First-principles data

CoAlSb (F-43m)
functional: HSE06 hybrid DFT
remark: without LO-TO splitting
maximum zone-center phonon frequency (no LO-TO splitting): 268 1/cm